Simulation summary

- Au5SiSb (P4/mmm, #123), neutral Sb self-interstitial (Sb_i), 28-atom host supercell: WC density of electronic states g(E) within roughly 0.4 eV on either side of the Fermi level 0.313 states/eV per atom
- TiAuAl (F-43m), Zr substituting for Ti, 1 in 8: r²SCAN energy of substitution -0.28 eV
- Zn12SbAs7O24 (P1): r²SCAN V/N 15.6 A^3/atom
- tetragonal YSi2, Al at the Si position (Al_Si), on 1 of 20 sublattice sites: HSE06 density of electronic states g(E) within roughly 0.4 eV on either side of the Fermi level 0.354 states/eV per atom
- HfNi2Ru4Zn (Amm2, #38): r²SCAN E_f -0.06 eV atom⁻¹
- rhombohedral BaTiO3 (R3m, #160), Co at the Ti position (Co_Ti), on 1 of 9 sublattice sites: HSE06 (remark: doubtful) theoretical largest energy gap near the Fermi level 1.999 eV; vs expt.: BaTiO3 (P4mm): band gap 3.3 eV (n-type)
- TiRhPdGa (I-4m2, #119), neutral Ti antisite on the Ga site (Ti_Ga), 32-atom simulation cell, with respect to the elemental phases: r2SCAN+SOC formation energy 0.89 eV
- IrCu3 (P63/mmc, #194): r²SCAN density of electronic states g(E) within roughly 0.2 eV on either side of the Fermi level 0.891 states/eV per atom
- In2AlP3 (Pm), Si substituting for Al (site 2 of 2), 1 in 4: r²SCAN lattice constant a 7.029 Å, b lattice parameter 4.100 Å, lattice constant c 9.901 Å, average distance from the dopant site to its 4 nearest neighbors 2.338 Å, change in average atomic volume -0.354 %
- 2H-GaAs, Ag at the Ga position (Ag_Ga), on 1 of 18 sublattice sites: r2SCAN+rVV10 theoretical largest energy gap near the Fermi level 0.733 eV, theoretical occupied-unoccupied gap 0.000 eV; vs expt.: undoped GaAs (phase not stated): band gap 1.43 eV (E0 gap)
- SrP3 (C2/m, #12), As at the P position (As_P) (site 2 of 4), on 1 of 24 sublattice sites: PBEsol energy of substitution 0.27 eV
- (110)-oriented TiMnFeCo surface (F-43m, #216), 8.1 Å slab: r²SCAN (remark: doubtful) E_vac − EF 4.59 eV
- WHg2TlF6 (Immm, #71): PET-MAD-S 1.6 (machine-learned potential) V/N 22.3 A^3/atom
- V6Ge2P (P31m, #157), neutral vacant vanadium site (Va_V) (13-fold site), 27-atom simulation cell, with respect to the elemental phases: PBEsol formation energy 2.37 eV
- CaTl2Br4 (P-1), neutral H interstitial, 35-atom cell, from the pure elements: PET-OMat-S (machine-learned potential) formation energy 1.49 eV
- Li5NBr2 (Immm): PBEsol theoretical minimum direct band gap 2.377 eV
- Nb3W13 (Amm2): MACE-MPA-0 (machine-learned potential) Debye temperature from elastic wave velocities 370.0 K
- (100)-oriented Zn2Ge3O8 surface (C2/m, #12), 14.4 Å slab: MACE-MPA-0 (machine-learned potential) γ_surf 0.61 J/m2
- La3Au8Al3 (P-1, #2), neutral vacant Au site (Va_Au) (site 3 of 4), 28-atom host supercell: SOGGA density of electronic states g(E) within roughly 0.4 eV on either side of the Fermi level 0.557 states/eV per atom
- rocksalt InP (Fm-3m, #225), Al at the In position (Al_In), on 1 of 16 sublattice sites: OFR2 density of electronic states g(E) within roughly 0.4 eV on either side of the Fermi level 0.493 states/eV per atom
- (001)-oriented Y2Se3 surface (Fddd, #70), 6.0 Å slab: LDA electron affinity χ 3.56 eV
- AgSnCrSe3 (Cmcm, #63): r²SCAN density of electronic states g(E) within roughly 0.4 eV on either side of the Fermi level 0.198 states/eV per atom, max. atomic spin moment ms 3.076 μ_B
- L12 Fe3Ga (Pm-3m, #221), Pd at the Fe position (Pd_Fe), on 1 of 24 sublattice sites: PBEsol lattice constant a 3.615 Å, average distance from the dopant site to its 12 nearest neighbors 2.601 Å, change in average atomic volume 1.329 %
- pyrite IrO2, H at the O position (H_O), on 1 of 16 sublattice sites: r²SCAN density of electronic states g(E) within roughly 0.4 eV on either side of the Fermi level 0.561 states/eV per atom
- In7P2As2Sb3 (I-4m2, #119), Bi at the Sb position (Bi_Sb) (site 1 of 2), on 1 of 6 sublattice sites: r²SCAN energy of substitution 0.44 eV
- HfRuCoAl (F-43m, #216), Sn at the Al position (Sn_Al), on 1 of 8 sublattice sites: rev-vdW-DF2 (remark: doubtful: it includes the strain energy of another functional's geometry) energy of substitution 1.54 eV
- Ge2Si9C (Cm, #8): DD-RSH-CAM theoretical largest energy gap near the Fermi level 0.879 eV, theoretical occupied-unoccupied gap 0.879 eV
- HgZn2S2Se (R3m), (11-20) surface, 3.9 Å film: vdW-DF3-opt1 (remark: doubtful: it includes the strain energy of another functional's geometry) γ_surf 0.31 J/m2
- Mg3Sc3Pd2Au, (10-10)-oriented film, roughly 12 angstroms thick, using the ordered phase's crystallographic axes, outermost magnesium atoms replaced by indium: GAM E_vac − EF 3.56 eV
- (010)-oriented Pt6Ge3Si surface (Amm2, #38), 7.0 Å slab: PBEsol E_vac − EF 4.93 eV
- CaRhGa3 (I4mm, #107), Al at the Ga position (Al_Ga) (8-fold site), on 1 of 15 sublattice sites: r²SCAN density of electronic states g(E) within roughly 0.4 eV on either side of the Fermi level 0.447 states/eV per atom
- (001)-oriented Ta3Nb2C5 surface (Immm, #71), 15.7 Å slab: PBEsol density of electronic states g(E) within roughly 0.2 eV on either side of the Fermi level 0.380 states/eV per atom